DFT results

V₂Sn₂S₃Se₅, neutral selenium vacancy (Vac_Se) (site 1 of 5) in a sheet, 36-atom cell by PBEsol => electron work function 5.41 eV
Sr2Mn2O5 in Pbam, Pb substituting for Mn, 1 in 8 by PBEsol+DMFT (remark: not the ground state) => largest paramagnetic-state d-shell local moment at long times 3.866 μ_B, largest instantaneous d-electron local moment 3.969 μ_B
cubic MnCoAl₂ in Fm3̄m, neutral aluminum vacancy (V_Al), 32-atom cell, from the pure elements by PBEsol (remark: doubtful) => ΔE_f 2.02 eV
cubic V₂MoMn in Fm3̄m by HSE06 (remark: doubtful: it includes the strain energy of another functional's geometry) => formation energy per atom 0.26 eV/atom
TaMoN in Cm, C substituting for N, 1 in 12 by BEEF-vdW => D(E) averaged from about 0.4 eV below to about 0.4 eV above E_F 0.591 states/eV per atom
monoclinic Cr₁₆CoNi in C2/m by PET-OMat-S (machine-learned potential) => formation energy per atom 0.09 eV/atom
rhombohedral LiFeTi₂O₆ in R3, neutral antisite lithium on the titanium sublattice (Li_Ti) (6-fold site), 40-atom cell, from the pure elements by OFR2 (remark: not the ground state; doubtful: it includes the strain energy of another functional's geometry) => ΔE_f 6.74 eV
tetragonal Fe₉PtNi₂ in P4/mmm by PBEsol => D(E) averaged from about 0.4 eV below to about 0.4 eV above E_F 1.033 states/eV per atom, spin polarisation near the Fermi level -44.94 %, maximum spin magnetic moment on a single atom 2.719 μ_B
Cd4ZnSe2S3 in P1 by PET-OMat-S (machine-learned potential) => compression modulus 52 GPa
monoclinic Sr₂RuCuZn₆ in C2/m by r2SCAN+SOC (remark: doubtful: it includes the strain energy of another functional's geometry) => formation energy per atom -0.18 eV/atom
cubic KAg₃ZrSe₄ in P4̄3m by MACE-MPA-0+D3(BJ) (machine-learned potential) => second-order elastic constant C11 49.42 GPa, second-order elastic constant C12 29.54 GPa, second-order elastic constant C44 -6.63 GPa
hexagonal ScPd₆Ge₂ in P6̄2m by SCAN+rVV10 => calculated VBM–CBM gap 0.00 eV
tetragonal ScCrO₄(1 1 0) slab in I4₁/amd, 4.8 Å film by r2SCAN => E_vac − E_VBM 5.92 eV
Cs2SnCl4Br2 in I4/mmm by GW (G₀W₀@r2SCAN) (remark: doubtful) => calculated largest energy gap near the Fermi level 4.689 eV
monoclinic W₄STe₇ in Cm, neutral tungsten vacancy (V_W) (site 2 of 4), 24-atom cell, from the pure elements by HSE06 (remark: doubtful: it includes the strain energy of another functional's geometry) => ΔE_f 2.89 eV
orthorhombic strontium selenite(1 0 0) slab in Pnma, 12.5 Å film by LDA => calculated VBM–CBM gap 3.74 eV